Simulation summary

Crystal & System & Theory & H-Cl bond distance (bond that forms during the reaction) [Å] & Mayer bond order of the H–Cl bond formed in the reaction \\
\hline
Ta(CH3)3Cl2 + N2H4 → Ta(NH2NH)(CH3)3Cl + HCl protolysis transition state in the gas phase & singlet path, step 2 of 2 & ωB97X-D3(BJ) & 1.47 & 0.67 \\